Simulation summary

formula; space group; system; method; remark; result
gaseous In(SH); -; name: (sulfanyl)indium; binary-encounter-Bethe (BEB) theory on Hartree-Fock orbitals with an ωB97M-V threshold; not checked against measurements; "total electron-impact ionization cross section at 70 eV 8.72 Å²; total electron-impact ionization cross section at 100 eV 8.18 Å²; total electron-impact ionization cross section at 200 eV 6.31 Å²; total electron-impact ionization cross section at 500 eV 3.72 Å²; total electron-impact ionization cross section at 1000 eV 2.27 Å²"
quartz (SiO₂); #154; Fᵢ-Ge_Si associate, charge 0, spin 1/2, about C1 symmetry, nucleus: O with 1 Si at 1.67 Å and 1 Ge at 1.97 Å, with the most spin; hybrid DFT (HSE06); HSE06, which gave the structure, may spread the hole too far; "principal ¹⁷O hyperfine value (smallest in size) 68.2 MHz; principal ¹⁷O hyperfine value (middle in size) 69.2 MHz; principal ¹⁷O hyperfine value (largest in size) -283 MHz; core-polarization part of the isotropic ¹⁷O hyperfine coupling 99.2 MHz"
In-Ga-Zn oxide (amorphous, 4:2:3 metal atomic ratio); -; "O atom (bonded to 1 In and 2 Ga; 3.15 Å from the defect) at an O vacancy (charge +2; the missing O was bonded to 1 In, 1 Ga and 1 Zn; nearest metals Zn at 2.1 Å, Ga at 2.4 Å, In at 2.5 Å, In at 3.0 Å and Zn at 3.0 Å)"; HSE06 on r²SCAN geometries; "such values missed their lab check; a learned potential made the glass; the sign means little, as η is near 1"; quadrupole coupling C_Q of ¹⁷O 3.83 MHz
low-density non-crystalline InGaZnO₄ (mass density 5.24 g/cm³); -; "H atom (of a hydroxyl; nearest O at 0.987 and 1.78 Å; its O has In at 2.13 Å (which has 5 O), In at 2.19 Å (6 O)) at interstitial H (charge +1; as a hydroxyl; nearest metals In at 2.6 Å, In at 2.6 Å, In at 2.9 Å, Ga at 3.1 Å and In at 3.1 Å)"; DFT (r2SCAN); "such values missed their lab check, which had only other elements; a learned potential made the glass"; "quadrupole coupling C_Q of ²H 0.226 MHz; field-gradient asymmetry η 0.12"
amorphous Al₂O₃ with 7.2×10¹⁴ OH/cm²; -; "reaction O-[C3H9Si]* + MoO2Cl2 → O-MoO2Cl* + [C3H9Si]Cl at a full inhibitor layer of (diethylamino)trimethylsilane (bound by SiMe3(NEt2) + H* → SiC3H9* + C4H11N; 2.7 per nm²), less one molecule per cell,, 1.11 nm² cell, gas at 10 Pa"; transition-state theory on optB88-vdW//r²SCAN+rVV10; "not checked against measurements; one patch of a glass that a learned potential made; the slab has a lower form; with estimated vibrations"; log10 of the rate constant of the reaction from the adsorbed state in s⁻¹ (400 °C) 1.6
PtAl₂; #225; point defect V_Al; RPBE + defect scattering theory; "not checked against measurements; spin-orbit coupling would change it; may not be converged with the cell's size"; residual resistivity in the dilute limit 6.62 μΩ cm per at.%
isolated manganese atom adsorbed on pristine monoclinic HfO₂(-111); -; unreacted with the surface; HSE06+D3(BJ)//r²SCAN+rVV10; "the same calculation in r2SCAN+rVV10 missed its lab check; rests on an intact structure that is metastable against reacting with the surface"; binding energy against the free atom (positive if bound) 1.28 eV
reaction Si(NH₂)₄ + H₂SO₄ → NH₃ + Si(NH₂)₃(OS(O)₂(OH)) in water; -; undissociated molecules at 1 mol/L in pure water, no explicit solvent; ωB97M-V/SMD//B3LYP-D4; checked against only a few measurements; "Gibbs energy of reaction at 25 °C -129.5 kJ/mol; electronic energy of reaction -141.3 kJ/mol"
glassy GeS₂; -; reaction Ge-S + H2O → Ge-OH + H-S of one molecule with one Ge-S bond, at one 2.23 Å bond picked as typical, with the attacked Ge bonded to 4 S, and the leaving S to 2 Ge at an angle of 109° to the bond; rev-vdW-DF2 on r²SCAN+rVV10 geometries; "not checked against measurements; a learned potential made the glass; other bonds change too"; energy of the molecule beside the bond before it reacts (relative to the free gas and the empty glass) -0.19 eV
gaseous trimethoxy(phenyl)silane (SiPh(OMe)3); -; C atom (bonded to 2 C and Si), isolated molecule; HSE06 ΔSCF on r²SCAN+rVV10 geometries; -; "core-level C 1s binding energy (from the vacuum level, calibrated to one measured line) 289.69 eV; core-level C 1s binding-energy shift (relative to C bonded to 4 H in gaseous CH4) -1.15 eV"
O atom loss from gaseous FNO to form NF; -; -; CCSD(T)//ωB97X-D3(BJ); not checked against measurements; bond dissociation energy at 0 K 5.73 eV
single S dopant replacing a host atom 2.5 Å under the Cu(110) surface; -; -; r²SCAN+rVV10 on rescaled rev-vdW-DF2 geometries; the same calculation in rev-vdW-DF2 missed its lab check on pure metals; "substitution energy (S taken from gaseous H2S minus H2, Cu returned to solid Cu) 0.70 eV; segregation energy (from the like site 3.7 Å deep, negative if this site is favored) -0.06 eV"
aqueous cleavage of the Si-O bond of SiF3-OSO2OH (a cluster model of SiO2 in sulfuric acid) by water; -; 3 further explicit waters, in pure water, associative path; ωB97M-V/C-PCM//B3LYP-D4; "this method missed its lab check; the change with temperature is unreliable"; "log10 of the Eyring rate per bond in s⁻¹ (80 °C, in pure water) 8.8; log10 of the Eyring rate per bond in s⁻¹ (160 °C, in pure water) 9.2"
a-Si₃N₄ with 4.3 NH₂/nm² and 4.3 NH/nm²; -; reaction NH2* + Si(OH)(OtBu)3 → C12H27O4Si* + NH3 (Si(OH)(OtBu)3 = tris(tert-butoxy)(hydroxy)silane), 1.16 nm² cell; optB88-vdW//r²SCAN+rVV10; "not checked against measurements; its edge-sharing tetrahedra may be unusually reactive; one patch of a glass that a learned potential made; the slab has a lower form"; "reaction energy (from the separated reactants to the separated products) -1.77 eV; reaction energy (from the separated reactants to the separated products, with the surface annealed) -1.98 eV"
stack of 5 MoS₂ monolayers arranged as AbA CaC AcA CbC BcB; -; sites lettered from the bottom, anions in capitals; HSE06 on r²SCAN+rVV10 geometries; not checked against measurements; calculated band gap 1.52 eV
gaseous SiH2(tBu); -; name: (tert-butyl)dihydridosilicon; ωB97M-V//ωB97X-D3(BJ); -; "Si 3p share of the orbital emptied by vertical ionization 76 %; Si 3s share of the orbital emptied by vertical ionization 8 %; C 2p share of the orbital emptied by vertical ionization 6 %; H 1s share of the orbital emptied by vertical ionization 6 %; root-mean-square radius of the orbital emptied by vertical ionization 1.7 Å"